Calculated properties

amorphous Ga-Zn oxide (Ga:Zn = 2:1), O atom (bonded to 3 Ga; 3.54 Å from the defect) at interstitial H (charge -1; as a hydroxyl; nearest metals Zn at 2.3 Å, Ga at 2.4 Å, Ga at 2.5 Å, Zn at 2.6 Å and Ga at 3.3 Å) by r²SCAN (remark: such values missed their lab check; a learned potential made the glass; it may ionize in a larger cell; metals trap two of the electrons) → electric quadrupole coupling constant C_Q of the O-17 nucleus 5.62 MHz, asymmetry parameter of the nuclear quadrupole interaction 0.37
cubic boron arsenide, beryllium–carbon complex (Be_B–C_As), ground-state configuration in each charge state by r²SCAN (remark: the pair may not be bound; not checked against measurements) → defect relaxation volume in charge state -2 at EF = E_VBM -10.7 Å3, relaxation volume for q = -2, EF at the CBM -8.5 Å3, dE_f/dε_∥ ((001) biaxial strain, tension positive, charge state -2, EF = E_VBM) 145 meV/%, strain derivative of the defect formation energy for uniaxial stress along [110] (tensile strain positive), charge state -2, EF at the VBM, minimum over defect orientations 60 meV/%, formation energy change per unit tensile strain under [110] uniaxial stress, highest value over orientations, q = -2, EF at the valence band maximum 82 meV/%
hexagonal gallium(III) nitride, lithium–manganese complex (Li_Ga–Mn_Ga), charge 0, spin 1, about Cs symmetry, nucleus: Ga with 4 N at 1.92 to 2.03 Å, 3.19 Å from the atom with the most spin, mean of 2 alike by PBEsol on HSE06 geometries → CQ(⁶⁹Ga) 22.3 MHz, Voronoi atomic spin population ρ 0.010 electrons
reaction in which aqueous acid, as H3O⁺, hydrolyzes the Sn–N bond of a SnF3-NHSn(OH)3 cluster mimicking an oxidized tin nitride surface, hydrolysis in 1 M etchant with 3 extra explicit solvent waters by r2SCAN-D4/SMD//B3LYP-D4 (remark: this method missed its lab check; includes the metal's uptake of water; the metal may hold too few waters; forms with a further bridge, which can be much lower, were left out) → free energy of the pre-reaction complex with respect to the isolated reactants at 25 °C -188.0 kJ mol⁻¹, TS ΔG relative to infinitely separated reactants, Sn-N cleavage and H transfer, 25 °C -95.7 kJ mol⁻¹, ΔG(separated reactants → product complex) at 25 °C -198.1 kJ mol⁻¹
single Ni atom adsorbed on Ta(110) at a biaxial strain of −3% by GGA-PBEsol (remark: the same calculation in r2SCAN+rVV10 missed its lab check on metal adatoms) → adatom adsorption energy, E_ads = E(slab+atom) − E(slab) − E(atom) -5.581 eV
Si–N bond cleavage in the silicon nitride cluster model Si(NH2)F2-NHSiH3 by two HF molecules in aqueous solution, 3 more waters included explicitly, 1 mol dm⁻³ etchant with its components already associated, proceeds associatively by ωB97M-V/C-PCM//B3LYP-D4 (remark: this method missed its lab check; no saddle was found, so a constrained structure stands in for it) → Gibbs free energy of the fourth transition state (Si-N bond cleavage) relative to the separated reactants at 25 °C -63.1 kJ mol⁻¹
silicon-I, platinum–sulfur complex (Pt_Si–S_Si), charge 0, spin 1, about C3v symmetry, nucleus: Si with 4 Si at 2.36 Å, 3.8 Å from the atom with the most spin, mean of 6 alike by HSE (remark: the ground state is unsure; sensitive to the k-mesh; rough, as it's sensitive to the k-mesh; the isotropic part lacks core polarization) → weakest principal silicon-29 hyperfine coupling -18.4 MHz, ²⁹Si hyperfine parameter A2 (principal values ordered by magnitude) -19.4 MHz, ²⁹Si A-tensor eigenvalue of greatest magnitude -24.7 MHz
interstitially incorporated Ag in amorphous TaB2, starting positions at the largest voids, after relaxation, mean over sites by PBEsol on r2SCAN geometries (remark: the same calculation in r2SCAN missed its lab check; a learned potential made the glass; other atoms move most in some hops; an estimate, as the glass settled further at some sites; single hops understate the barrier to diffusion) → E_sol(TS) of the lowest-barrier hop, ref. bulk Ag 4.79 eV
(111) surface of MgO, hydroxylated with 13.1 bridging OH per nm², band of the bend of OH bonded to three Mg (the highest in wavenumber of 4 such; one mode per cell) at the reacting site after the step O-H* + Hf(NMe2)4 → O-Hf(NMe2)3* + HNMe2, simulation cell of 0.9 nm² by GGA-PBEsol (remark: such values missed their lab check in r2SCAN+rVV10; the product may have lower forms) → harmonic frequency ω 929 cm^-1
outward diffusion of N at the stepped Rh(211) surface, the most weakly bound atom of an adsorbed layer of 5.6 N atoms/nm² (4 per cell), with the others left on the surface, from its most stable site 2.15 to 4.3 Å deep to that up to 2.15 Å deep by RPBE on rescaled rev-vdW-DF2 geometries (remark: not checked against measurements; not the effective barrier, as the route passes a lower minimum that would trap the atom) → transition-state energy relative to the initial state, excluding zero-point energy 1.02 eV
alpha-tellurium dioxide, gadolinium atom occupying a tellurium lattice site (Gd_Te), using elemental reference phases for the atomic chemical potentials by r2SCAN with HSE06 band edges (remark: not converged with the cell's size; the guest's 4f shell is frozen; not checked against measurements) → defect formation enthalpy with the Fermi energy at midgap -6.90 eV, favoured charge state with the Fermi energy at the middle of the band gap -1 e
clean Ru(0001) surface, gain peak (mostly the C-C stretch of CH bonded to two C and Ru) in the infrared difference spectrum (after less before, reacting groups only, field normal to the surface, 20 cm-1 line width) of the step aniline → NHPh* + H* (aniline dissociates at a bond to H), simulation cell of 1.0 nm² by r2SCAN+rVV10 (remark: not checked against measurements; the product may have lower forms) → IR intensity gain per cell, expressed as a single line of equal peak height 1.4 km/mol
thermal atomic layer deposition of ZrSi2 on Si-terminated ZrSi2(021) (cell setting c < a < b) using ZrBr4 followed by SiH3CH3, doses: 10 Pa for 2 s then 100 Pa for 10 s, with 5 s purges by a mean-field microkinetic model on RPBE//rev-vdW-DF2 (worse than guessing on published processes) (remark: this model missed its lab check; saturation is unsure, as dense layers rebuild the surface; no growth of ZrSi2, with solid C favoured; that may be false, as this functional puts deposition too far uphill) → net areal density of Si atoms added per cycle at 400 °C 0.00 atoms/nm², net areal density of Zr atoms added per cycle at 400 °C 0.00 atoms/nm²
Cu (copper) (No. 225), Rh-F pair (Rh on Cu's site and F on Cu's site), 108 atoms in the defect-free supercell by RPBE on rescaled r2SCAN geometries (remark: the same calculation in r2SCAN missed its lab check on indium's pairs in Cu and Ag) → binding energy (most stable structure identified, positive for attraction and negative for repulsion) 0.007 eV
4H-silicon carbide, vanadium atom occupying a silicon lattice site next to the carbon self-interstitial, 4H polytype, charge +1, spin 1, on the quasi-cubic site of Si, about C3v symmetry, nucleus: V with 5 C at 1.75 to 2.24 Å and 3 Si at 2.58 Å, part of the defect and with the most spin by r2SCAN on HSE06 geometries (remark: the ground state is unsure) → Voronoi atomic spin population ρ 0.849 electrons
hydroxylated (1-102) surface of α-Al2O3, with terminal and bridging OH at 4.1 and 4.1 nm⁻² respectively, etch step *Al + *OH + HCl(g) + H2O(g) → *Al-Cl + H2O(g) + H2O(g) (HCl turning OH into H2O, with H2O as the proton's relay), in-plane cell area of 1.22 nm² by r2SCAN+rVV10 (remark: the path is probably at a poor site) → zero-point contribution to ΔE_rxn from separated reactants to separated products 0.05 eV
rutile germania (No. 136), gallium atom occupying a germanium lattice site (Ga_Ge), charge 0, spin 1/2, about Cs symmetry, nucleus: O with 3 Ge at 1.89 to 1.90 Å, 2.64 Å from the atom with the most spin, mean of 2 alike by HSE → isotropic ¹⁷O hyperfine constant A_iso -4.03 MHz, anisotropic ¹⁷O hyperfine coupling constant b (A∥ = a + 2b) -5.88 MHz, ¹⁷O quadrupole coupling constant 7.63 MHz, nuclear quadrupole coupling asymmetry η 0.18, Voronoi atomic spin population ρ 0.030 electrons, integrated s spin density inside the atomic PAW sphere 0.001 electrons
Ga/Y co-substituted AlN in the layered hexagonal phase, kept flat, with cation-site fractions of 4.17% and 4.17%, respectively, cell and ions relaxed to zero stress, single Al44Ga2Y2N48 SQS cell by r²SCAN (remark: not checked against measurements) → ΔE vs. wurtzite (B4) 244.9 meV per formula unit
non-crystalline Hf2Si2O5N2, one H2 molecule, at the bottleneck in one periodic cell, closest contact 1.83 Å between H of the gas and O of the glass, opening centred 1.77 Å from the nearest atom of the undisturbed structure by r2SCAN+rVV10 (remark: not checked against measurements; a learned potential made the glass; bonds of the glass change; what the saddle joins is unconfirmed; the barrier is only a lower bound for its path) → permeation activation energy EP (maximum along the most favorable pathway through the glass, measured from the free gas) 1.65 eV, percolation barrier for diffusion through the glass, measured from the deepest site 1.64 eV, zero-point contribution to the permeation barrier 0.17 eV
Pd2Si (palladium silicide) (No. 189), silver atom occupying a palladium lattice site (Ag_Pd), lowest-energy inequivalent site, rich limits bounded by the elemental phases or spontaneous vacancy formation, competing compounds not considered by optB86b-vdW on r2SCAN geometries (remark: not checked against measurements) → solution energy of Ag under Pd-rich conditions, relative to bulk Ag 0.96 eV, solution energy of Ag under Si-rich conditions, relative to bulk Ag -0.05 eV
one bromine atom introduced into the amorphous Ta36Si14N50 structure, average over simulation cells, zero-point energy not included by RPBE on rescaled r2SCAN geometries (remark: not checked against measurements; a most stable site has a host atom moved to another place, and a lower one may have been missed; one hop may have a higher saddle; an unconverged hop may be higher; leaves out a cell with no converged saddle; for H in metallic glasses such barriers are mostly above the measured ones; a learned potential made the glass) → diffusion barrier 4.22 eV
Sn substituting for Ta in amorphous Ta40W35Si25, average over sites by r²SCAN (remark: not checked against measurements; a learned potential made the glass; only 2 sites gave a value) → formation energy of the substitutional atom, bulk Sn and Ta references 2.01 eV
Pca2₁ HfO2 with Y on 6.25% and V on 6.25% of the cation sites, at zero stress, one Hf28Y2V2O64 SQS realization, spatially uniform switching, roles of polar and spacer layers exchanged by DFT-LDA (remark: not checked against measurements) → energy difference between the reversed and initial states at fixed dopant positions -1.3 meV per formula unit, switched charge density along c divided by two (Ps) 53.8 μC/cm2
non-crystalline AlOF, ligand transfer F* + NbCl5 → Cl* + NbFCl4, which hands Cl to a top Al atom (originally bonded to 4 F and 2 O), cell area 1.39 nm² by r2SCAN+rVV10 (remark: one site of one small amorphous model; the starting site has a lower form) → chlorine-aluminum distance in the transition-state geometry, for the bond that forms 2.47 Å, niobium-fluorine distance in the transition-state geometry, for the bond that forms 2.14 Å, niobium-chlorine distance in the transition-state geometry, for the bond that breaks 3.11 Å, fluorine-aluminum distance in the transition-state geometry, for the bond that breaks 1.77 Å, ω_imag at the TS, lower bound on its absolute value 58 cm^-1